| Crystal | Method | Remark | Result |
|---|---|---|---|
| Pnma GeSe(001) on Fd-3m La2Hf2O7(110) | r²SCAN+rVV10 | - | ideal work of separation (W_sep) 0.632 J/m2; minimum distance across the interface d_min 1.88 Å; interface dipole Δ 1.53 eV |
| interface of Al₀.₇₅Ga₀.₂₅As₀.₄₃₇₅P₀.₅₆₂₅ with AlP (substrate: AlP(001)) | HSE06+SOC | - | conduction band step from Al₀.₇₅Ga₀.₂₅As₀.₄₃₇₅P₀.₅₆₂₅ to AlP -0.185 eV; valence band step from AlP to Al₀.₇₅Ga₀.₂₅As₀.₄₃₇₅P₀.₅₆₂₅ 0.514 eV; theoretical Eg(Al₀.₇₅Ga₀.₂₅As₀.₄₃₇₅P₀.₅₆₂₅) 1.92 eV; theoretical Eg(AlP) 2.25 eV |
| P3121 Se(10-10) on P42/mnm SnO2(100) | r²SCAN+rVV10 with HSE06 band edges | - | valence band step from SnO₂ to Se 2.87 eV; conduction band step from SnO₂ to Se 1.59 eV |
| orthorhombic perovskite BaTiO₃(010)/tetragonal CuAlS₂(101) interface | r²SCAN+rVV10 | - | ideal work of separation (W_sep) 1.40 J/m2; minimum distance across the interface d_min 1.77 Å; interface dipole Δ -2.30 eV |
| WSi2N4 on Mo0.5W0.5Se2 | HSE06 with r²SCAN's spin-orbit shift | - | theoretical Eg(Mo₀.₅W₀.₅Se₂) 1.76 eV; theoretical Eg(WSi₂N₄) 2.73 eV |
| tetragonal PdS(110)/zircon-type HfSiO₄(101) heterojunction | r²SCAN+rVV10 with HSE06 band edges | - | valence band step from HfSiO₄ to PdS 0.658 eV; conduction band step from HfSiO₄ to PdS -5.75 eV |
| Fm-3m Al(110) on P4/mbm YB4(100), fit 2 | r²SCAN+rVV10 | - | ideal work of separation (W_sep) 2.47 J/m2; minimum distance across the interface d_min 2.07 Å; contact potential Vc 0.567 eV |
| P-3m1 Hf2N2S(0001) on P63/mmc Na3Sb(0001) | r²SCAN+rVV10 | - | ideal work of separation (W_sep) 0.445 J/m2; minimum distance across the interface d_min 2.45 Å; interface dipole Δ 1.39 eV |
| B1 NdSb(100)/tetragonal KN₃(112) interface | r²SCAN+rVV10 | - | minimum distance across the interface d_min 2.54 Å; interface dipole Δ 1.89 eV |
| PbI2 on Mo0.5W0.5Te2 | r²SCAN+rVV10 | - | interface binding energy 11.6 meV/Å^2; interlayer separation 3.86 Å; interface dipole Δ -0.0275 eV |
| tetragonal Sn(110)/orthorhombic Ni₂Si(100) interface, lattice match 4 | r²SCAN+rVV10 | - | ideal work of separation (W_sep) 2.70 J/m2; minimum distance across the interface d_min 2.50 Å; contact potential Vc -0.0168 eV |
| cubic LaTe(100)/hexagonal CdS(101̄0) contact | r²SCAN+rVV10 with HSE06 band edges | this method failed a lab check: a barrier's change between two metals on one substrate | electron Schottky barrier -0.181 eV; hole Schottky barrier 2.37 eV |
| orthorhombic LiC(011)/tetragonal CuGaS₂(110) heterojunction | r²SCAN+rVV10 with HSE06 band edges | - | valence band step from CuGaS₂ to LiC -2.48 eV; conduction band step from CuGaS₂ to LiC -0.0208 eV |
| NaCl-type PaAs(100)/fcc Ni(100) interface | r²SCAN+rVV10 | - | ideal work of separation (W_sep) 3.42 J/m2; minimum distance across the interface d_min 2.35 Å; contact potential Vc -1.51 eV |
| NaCl-type InTe(111)/hexagonal BaAgP(112̄0) interface, lattice match 3 | r²SCAN+rVV10 | - | minimum distance across the interface d_min 2.59 Å; interface dipole Δ 0.946 eV |
| orthorhombic CoAsS(010)/cubic GaP(100) interface | r²SCAN+rVV10 | - | ideal work of separation (W_sep) 1.10 J/m2; minimum distance across the interface d_min 2.44 Å; interface dipole Δ 0.488 eV |